DFT results

PtAu2Zn8 [C2/m] | DFT (r2SCAN) | interband imaginary permittivity ε″ at 0.5 eV 103 | interband imaginary permittivity ε″ at 0.75 eV 62 | interband imaginary permittivity ε″ at 1 eV 41 | interband imaginary permittivity ε″ at 1.25 eV 29 | interband imaginary permittivity ε″ at 1.5 eV 21 | interband imaginary permittivity ε″ at 2 eV 13
hexagonal Al₃Ni₂PtZr₃ [P6̄2m] | DFT (r2SCAN) | interband imaginary permittivity ε″ at 3 eV 14 | interband imaginary permittivity ε″ at 5 eV 9.0
cubic NbNiSn [F4̄3m] | DFT (r2SCAN) | interband imaginary permittivity ε″ at 3 eV 18 | interband imaginary permittivity ε″ at 5 eV 8.8
hexagonal As₂HfSn [P6̄m2] | DFT (r2SCAN) | interband imaginary permittivity ε″ at 3 eV 24 | interband imaginary permittivity ε″ at 5 eV 7.5
orthorhombic IrMo₅V₆ [Immm] | DFT (r2SCAN) | interband imaginary permittivity ε″ at 3 eV 25 | interband imaginary permittivity ε″ at 5 eV 13
ZrPtAu [Cmcm] | DFT (r2SCAN) | interband imaginary permittivity ε″ at 3 eV 15 | interband imaginary permittivity ε″ at 5 eV 16
ZrAgAu6 [C2/m] | DFT (r2SCAN) | interband imaginary permittivity ε″ at 0.5 eV 60 | interband imaginary permittivity ε″ at 0.75 eV 43 | interband imaginary permittivity ε″ at 1 eV 33 | interband imaginary permittivity ε″ at 1.25 eV 31 | interband imaginary permittivity ε″ at 1.5 eV 22 | interband imaginary permittivity ε″ at 2 eV 18
rhombohedral CaPd₄Sc₃ [R3̄m] | DFT (r2SCAN) | interband imaginary permittivity ε″ at 0.5 eV 42 | interband imaginary permittivity ε″ at 0.75 eV 30 | interband imaginary permittivity ε″ at 1 eV 30 | interband imaginary permittivity ε″ at 1.25 eV 19 | interband imaginary permittivity ε″ at 1.5 eV 10 | interband imaginary permittivity ε″ at 2 eV 6.7
orthorhombic Ir₂MgSc₂ [Immm] | DFT (r2SCAN) | interband imaginary permittivity ε″ at 0.5 eV 36 | interband imaginary permittivity ε″ at 0.75 eV 43 | interband imaginary permittivity ε″ at 1 eV 30 | interband imaginary permittivity ε″ at 1.25 eV 21 | interband imaginary permittivity ε″ at 1.5 eV 17 | interband imaginary permittivity ε″ at 2 eV 17
VRh6Sb [P4/mmm] | DFT (r2SCAN) | interband imaginary permittivity ε″ at 3 eV 20 | interband imaginary permittivity ε″ at 5 eV 6.7
monoclinic Al₅MgPt₆ [C2/m] | DFT (r2SCAN) | interband imaginary permittivity ε″ at 0.5 eV 49 | interband imaginary permittivity ε″ at 0.75 eV 35 | interband imaginary permittivity ε″ at 1 eV 21 | interband imaginary permittivity ε″ at 1.25 eV 15 | interband imaginary permittivity ε″ at 1.5 eV 12 | interband imaginary permittivity ε″ at 2 eV 13
tetragonal Nb₅RhTa₄ [P4/mmm] | DFT (r2SCAN) | interband imaginary permittivity ε″ at 3 eV 17 | interband imaginary permittivity ε″ at 5 eV 17
orthorhombic In₆Ni₆Sr [Immm] | DFT (r2SCAN) | interband imaginary permittivity ε″ at 0.5 eV 77 | interband imaginary permittivity ε″ at 0.75 eV 50 | interband imaginary permittivity ε″ at 1 eV 39 | interband imaginary permittivity ε″ at 1.25 eV 32 | interband imaginary permittivity ε″ at 1.5 eV 22 | interband imaginary permittivity ε″ at 2 eV 14
orthorhombic MoNb₃Ru [Cmcm] | DFT (r2SCAN) | interband imaginary permittivity ε″ at 3 eV 24 | interband imaginary permittivity ε″ at 5 eV 17
CeFe4Al8 [I4/mmm] | DFT (r2SCAN) | interband imaginary permittivity ε″ at 0.5 eV 53 | interband imaginary permittivity ε″ at 0.75 eV 49 | interband imaginary permittivity ε″ at 1 eV 46 | interband imaginary permittivity ε″ at 1.25 eV 36 | interband imaginary permittivity ε″ at 1.5 eV 28 | interband imaginary permittivity ε″ at 2 eV 23
CaPtBi [P63mc] | DFT (r2SCAN) | interband imaginary permittivity ε″ at 3 eV 15 | interband imaginary permittivity ε″ at 5 eV 7.6